Calculated properties

Within DFT (PBEsol), a (110)-oriented slab of InZrCN (slab thickness of about 9 Å, indexed in the ordered cell, In atoms nearest the surface replaced with Tl) is found to have a calculated VBM–CBM gap of 0.00 eV.
the (11-20) Si3Ge2Sn surface (P3m1) (4.0 Å slab, dangling bonds saturated with H) was studied in HSE03, where its calculated VBM–CBM gap equals 2.58 eV.
Within DFT (PBE), a sheet of Hf3ZrS4Se4 (Pm) (1 layer) is found to have a calculated VBM–CBM gap of 0.65 eV.
Within DFT (PBEsol), the (100) Hf4CN2 surface (I-4m2) (6.8 Å thick layer) is found to have a calculated VBM–CBM gap of 0.00 eV.